Computed values

[HSE] SiGe4C (P3m1, no. 156), pressure: 1.5 GPa: mean atomic volume = 18.4 Å^3/atom
[r²SCAN] gadolinium orthogallate (GdGaO3) (R3c, no. 161): mean atomic volume = 11.2 Å^3/atom
[vdW-DF3-opt1] MgPt2Sn (I4/mmm, no. 139): mean atomic volume = 16.8 Å^3/atom
[r²SCAN] AgCdAsS4 (I-4, no. 82): mean atomic volume = 23.1 Å^3/atom
[HSE] Ag2CdZrSe2Te2 (Fmm2, no. 42): mean atomic volume = 31.1 Å^3/atom
[r²SCAN] ordered InAs0.25P0.75 (Pm-3m, no. 221): mean atomic volume = 21.3 Å^3/atom
[PET-OMat-S (machine-learned potential)] SrMg2Ag3 (P6/mmm, no. 191): mean atomic volume = 23.4 Å^3/atom
[GGA-PBEsol] RbK2NaBr4 (P2/m): mean atomic volume = 34.3 Å^3/atom